First-principles data

We ran PBEsol on Co2Ni2TiGe in P3m1 (at 5 GPa) and found that its lattice parameter along the a axis is 3.963 angstrom, its cell parameter along the c axis is 4.918 angstrom, its density is 8.831 g/cm3, its average nearest-neighbour interatomic distance is 2.352 angstrom and its mean distance between the titanium site and the 14 closest atoms is 2.606 angstrom.